[HSE06 ΔSCF on r2SCAN+rVV10 geometries] amorphous HfO2 with 6.7 OH per nm², O atom (in CH3O3S; bonded to S) of reacted MeSO3H (split into CH3O3S (on Hf) and H (on O)), coverage 0.84 per nm² (remark: its lab check passed, but had no case like this; one small patch, and a learned potential made the glass; other products may be lower): core-level O 1s binding energy (from the vacuum level of the adsorbate-free surface, calibrated to one measured line) = 536.22 eV, core-level O 1s binding-energy shift (relative to the substrate's own line) = 1.87 eV
[rev-vdW-DF2] cyclo[CH(O)CHCHCHCHCH]* → C6H6* + O* on Rh(211) (remark: this method missed its lab check): activation barrier from the adsorbed reactant = 0.63 eV
[r2SCAN+rVV10] H-covered Al(111) at a coverage of 3.6 H atoms/nm², starting from the clean surface, removal of one surface atom as AlH(g), surface unit cell of 0.83 nm² (remark: not checked against measurements; an upper bound): removal energy (at the easiest site found, with any ligands taken from the surface) = 3.39 eV
[r2SCAN-D4//ωB97X-D3(BJ)] the gas-phase dissociative ionization e⁻ + SbCl2(OMe) → SbCl(OMe) + Cl⁺ + 2 e⁻ (remark: not checked against measurements): thermochemical threshold energy at 0 K = 16.61 eV
[PBE0-D3(BJ)//ωB97X-D3(BJ)] gas-phase dissociative electron attachment e⁻ + InH(OMe)2 → InH(OMe)⁻ + OCH3 (remark: not checked against measurements): thermochemical threshold energy at 0 K = 1.13 eV
[RPBE + defect scattering theory] HfSi2 (Cmcm), interstitial Hf (remark: not checked against measurements; less reliable, as a host atom has left its site; another form may be the real one): residual resistivity in the dilute limit (averaged over directions) = 73.6 μΩ cm per at.%
[r2SCAN+rVV10] bare W(110), N atom (in C6H17N3Si; bonded to 2 C and Si, and to W of the surface; N-C 1.47 Å, N-Si 1.92 Å, N-surface W 2.20 Å) of reacted SiH(NMe2)3 (split into C6H18N3Si (on W) and H (on W)), coverage 0.88 per nm² (remark: other products may be lower): height above the adsorbate-free surface's top heavy atom = 2.3 Å
[HSE06 hybrid DFT] Ga,Sc-codoped polar orthorhombic (Pca2_1) ZrO2 with Ga on 3.12% and Sc on 3.12% of the cation sites and compensating vacancies on 1.56% of the O sites, σ = 0, single SQS configuration, Zr30GaScO63 (remark: not checked against measurements): Hill bulk modulus = 200 GPa, Hill shear modulus = 97 GPa
[PBE0-D3(BJ)//ωB97X-D3(BJ)] the gas-phase dissociative ionization e⁻ + AgS → Ag⁺ + S + 2 e⁻ (remark: not checked against measurements): thermochemical threshold energy at 0 K = 9.93 eV
[TASK] near-interface C_O in a-SiO2/a-InGaZnO4 (model 2), 6.6 Å from interface 1 on the amorphous InGaZnO4 side (remark: one site in one model; the glass itself may hold the carrier; includes a wider rearrangement of the stack; an unsure charge correction; the same calculation in HSE06 missed its lab check): transition level above valence band of amorphous InGaZnO4 (+4/-2) = 1.70 eV
[DFT-LDA] layered hexagonal (held flat) Al0.75Sc0.25N with Zn on 8.33% of the cation sites and O on 8.33% of the anion sites, stress-free, one quasi-random Al32Sc12Zn4N44O4 cell (remark: not checked against measurements): energy relative to the wurtzite phase = 90.0 meV per formula unit
[rev-vdW-DF2] Al(CH3)2Cl on Ru(0001) (remark: some starts fell apart, so it may be short-lived): shortest bond from adsorbate Al to surface Ru = 2.53 Å, shortest bond from adsorbate Cl to surface Ru = 2.55 Å, Al-C bond length within the adsorbate = 2.01 Å, Al-Cl bond length within the adsorbate = 2.24 Å
[B2GP-PLYP-D3(BJ)//ωB97X-D3(BJ)] gas-phase ion-pair formation e⁻ + HfCl2(OEt) → HfCl(OEt)⁺ + Cl⁻ + e⁻ (remark: not checked against measurements): thermochemical threshold energy at 0 K = 8.32 eV
[r2SCAN meta-GGA] amorphous InGaZnO4 of low density (5.24 g/cm³), O atom (bonded to 1 In and 2 Ga; 2.90 Å from the defect) at an O vacancy holding two H (charge 0; as two H on metals; the missing O was bonded to 2 Ga and 2 Zn; nearest metals Ga at 1.8 Å, Zn at 2.1 Å, Ga at 2.7 Å, Zn at 2.7 Å and Zn at 3.6 Å) (remark: such values missed their lab check; a learned potential made the glass; includes a lasting rearrangement of the glass): quadrupole coupling C_Q of ¹⁷O = 4.46 MHz, field-gradient asymmetry η = 0.20
[PBEsol + Landauer transport] Σ9 (7 7 10)/(-1 -1 14)[1-10] asymmetric tilt grain boundary in bcc Mo (remark: the same calculation in r2SCAN missed its lab check): specific resistance = 1.12 fΩ m², mean electron reflection probability (incident from the (7 7 10) grain) = 58.1 %, mean electron reflection probability (incident from the (-1 -1 14) grain) = 58.9 %, Landauer conductance per area = 0.5226 ×10¹⁵ S/m²
[RPBE ΔSCF on r2SCAN+rVV10 geometries] clean (111) surface of iridium, surface Ir atom (bonded to 9 Ir, and to Cl of the adsorbate; level with the adsorbate-free surface's top heavy atom; one of 4 alike) beside reacted BCl3 (split into BCl2 (on Ir) and Cl (on Ir)), adsorbate coverage of 0.98 per nm² (remark: its lab check passed, but had no case like this; other products may be lower): core-level Ir 4f7/2 binding energy (from the Fermi level, calibrated to one measured line) = 60.48 eV, core-level Ir 4f7/2 binding-energy shift (relative to the substrate's own line) = -0.33 eV
[LAK on r2SCAN geometries] amorphous oxide with a metal composition of In:Ga:Zn = 1:3:6, O atom (bonded to 1 Ga and 3 Zn; 3.99 Å from the defect) at interstitial H (charge -1; as a hydroxyl; nearest metals Ga at 2.3 Å, Zn at 2.4 Å, Zn at 2.5 Å, Zn at 2.6 Å and Zn at 2.6 Å) (remark: such values missed their lab check; a learned potential made the glass; metals trap two of the electrons, and in HSE06 such forms are almost never as stable as charge +1; includes a lasting rearrangement of the glass): quadrupole coupling C_Q of ¹⁷O = -2.10 MHz
[r2SCAN+rVV10] beta-Si3N4 (0001) surface bearing 6.0 NH2 and 6.0 NH per nm², etch step (*N)2(*NH)Si(NH2) + HBr(g) → (*N)2(*NH)SiBr + NH3(g) (HBr replacing NH2), surface unit cell of 1.50 nm² (remark: not checked against measurements): reaction energy (from the separated reactants to the separated products) = -0.42 eV, reaction energy (from the separated reactants to the adsorbed products, before desorption) = -0.70 eV, desorption energy of the gaseous product = 0.28 eV
[RPBE//r2SCAN+rVV10] 4H-SiC(0001), with one H on each top Si atom, etch step (*C)3SiH + HF(g) + HF(g) → (*C)3SiF + HF(g) + H2(g) (HF replacing H, with a second HF as the proton's relay), 0.98 nm² cell (remark: r2SCAN+rVV10 missed its lab check on barriers; on the hexagonally stacked one of this polytype's two terraces): activation barrier (from the adsorbed state) = 1.86 eV, transition-state energy (relative to the separated reactants) = 1.70 eV, reverse barrier (from the adsorbed products) = 2.90 eV
[LAK on r2SCAN geometries] amorphous In-Ga oxide (In:Ga = 1:2), nearest metal to an H on metal at an O vacancy holding one H (charge -1; with two electrons trapped on metals) (remark: such values missed their lab check; a learned potential made the glass; some sites may ionize in a larger cell; most sites are probably less stable than at charge +1): size of the quadrupole coupling C_Q of ⁷¹Ga (mean over 4 sites where that is Ga) = 23.5 MHz, size of the quadrupole coupling C_Q of ⁷¹Ga (lowest of 4 sites where that is Ga) = 14.0 MHz, size of the quadrupole coupling C_Q of ⁷¹Ga (highest of 4 sites where that is Ga) = 36.1 MHz, scatter (1σ) of the size of the quadrupole coupling C_Q of ⁷¹Ga (over 4 sites where that is Ga) = 9.3 MHz
[PBE0-D3(BJ)] gas-phase reaction SiH(NMe2)3 → Si(NMe2)2 + HNMe2: magnitude of the transition state's imaginary frequency = 1484 cm-1, Si-H distance in the transition state (breaking bond) = 1.612 Å, Si-N distance in the transition state (breaking bond) = 1.909 Å, N-H distance in the transition state (forming bond) = 1.389 Å
[r2SCAN+rVV10] clean (110) face of InAs, reaction Zn (adatom) + In (top layer) → Zn (top layer) + In (adatom) (an adatom's exchange into the top layer), surface cell area 1.57 nm²: zero-point correction to the activation barrier = -0.01 eV, zero-point correction to the reaction energy = -0.01 eV
[rev-vdW-DF2] CH2NH2/NiSi(111) with mixed Ni/Si termination: shortest bond from adsorbate C to surface Si = 1.95 Å, shortest bond from adsorbate N to surface Si = 2.05 Å, C-H bond length within the adsorbate = 1.10 Å, C-N bond length within the adsorbate = 1.50 Å, N-H bond length within the adsorbate = 1.03 Å
[transition-state theory on HSE06-D3(BJ)//r2SCAN+rVV10] otherwise H-covered GaN(0001), reaction NH3(g) + CH3* → NH2* + CH4(g) (exchange with a surface group; the molecule's H atom bonds to the surface group's C atom, and the rest of the molecule stays on the surface) at a surface B atom next to Ga, H on three top atoms in four, a neighbouring Ga bears H, 1.05 nm² cell (remark: not checked against measurements): log10 of the rate of crossing the barrier in s⁻¹ (from the gas at 1 Torr, per free site, 700 °C) = 1.9, log10 of the rate of crossing the barrier in s⁻¹ (from the gas at 1 Torr, per free site, 900 °C) = 2.1, log10 of the rate of crossing the barrier in s⁻¹ (from the gas at 1 Torr, per free site, 1100 °C) = 2.3, log10 of the rate constant of crossing the barrier in s⁻¹ (from the adsorbed state, 700 °C) = 3.2, log10 of the rate constant of crossing the barrier in s⁻¹ (from the adsorbed state, 900 °C) = 4.9, log10 of the rate constant of crossing the barrier in s⁻¹ (from the adsorbed state, 1100 °C) = 6.1
[CCSD(T)//ωB97X-D3(BJ)] dissociative electron capture by gaseous Ru(CO)2(PH3) to form the Ru(CO)2⁻ anion and neutral PH3 (remark: not checked against measurements): thermochemical threshold energy at 0 K = 0.10 eV
[scalar-relativistic MP2] isolated neutral F–S atom pair, lowest electronic state found, head-on collision, vs. center-of-mass energy (remark: not checked against measurements): distance of closest approach (at 1000 eV) = 0.343 Å, distance of closest approach (at 3000 eV) = 0.2103 Å
[one-shot HSE06 on r2SCAN+rVV10 orbitals and geometries] Pca2_1 Hf0.5Zr0.5O2 (001) slab in vacuum (6 cation layers), polar axis c, Hf and Zr in alternate planes, 1×2 cell, with 2 × (OH⁻ added on the positive face and H⁺ added on the negative face), doped with 2 N for O and 1 O vacancy per 53 Å² cell, dopants in the outermost cation layer at the polarization's negative face (remark: not checked against measurements; includes a lasting rearrangement of the host; sensitive to the arrangement of H; the k-mesh can miss a band edge): ionisation energy (polarization's positive face) = 7.14 eV, ionisation energy (polarization's negative face) = 7.23 eV, electron affinity (polarization's positive face) = 2.24 eV, electron affinity (polarization's negative face) = 2.33 eV, calculated band gap (counting any surface states) = 4.90 eV
[DD-r2SCAN] β-gallium oxide (No. 12), N_i center, spin state with total moment 1 μB for defect charge +2 and 2 μB for defect charge +1, metastable form of the defect at charge +2: transition level above valence band (+2/+1) = 1.92 eV, transition level below conduction band (+2/+1) = 3.62 eV
[ωB97M-V//ωB97X-D3(BJ)] gaseous Ti(NEt2)⁻, triplet, anion of: (diethylamido)titanium (remark: the singlet is spin-contaminated, so the true gap is probably about twice this): electronic energy of the singlet relative to the triplet = 0.48 eV
[r2SCAN-D4//ωB97X-D3(BJ)] the reactant complex of the gas-phase ligand exchange WF6 + SiH3N(CH3)2 → W(N(CH3)2)F5 + SiH3F, singlet (remark: not checked against measurements): enthalpy at 298 K relative to the separated reactants = -23.0 kJ/mol
[r2SCAN ΔSCF on r2SCAN+rVV10 geometries] α-cristobalite SiO2(101) with 4.9 single silanols per nm², O atom (in C9H17HfN2O3; bonded to H and O; donating an H bond to O) of the adsorbed product of the step O-Hf(C5H5)(NMe2)2* + O3 → O-Hf(C5H5)(NMe2)(NMeCH2-OOOH)* (earlier: HfCp(NMe2)3 binds at O-H and loses NMe2 as HNMe2), coverage 0.61 per nm² (remark: not checked against measurements; the product may have lower forms; less sure, as electrons probably drifted into a level that the hole pulls down): core-level O 1s binding-energy shift (relative to O bonded to O in gaseous O3) = -2.64 eV, final-state (screening) part of the O 1s shift (relative to O bonded to O in gaseous O3) = -1.45 eV
[r2SCAN-D4/SMD//B3LYP-D4] breaking of the silicon-silicon bond in Si(SiH3)2(OH)-SiH3 (a molecular model of silicon) by the F⁻ ion in water, no further explicit waters, etchant at 1 mol/L, associative path (remark: this method missed its lab check; the change with temperature is unreliable; with so few waters the separated reactants lie too high, so the etchant seems too reactive): log10 of the Eyring rate per bond in s⁻¹ (80 °C, 1 mol/L of etchant) = 8.3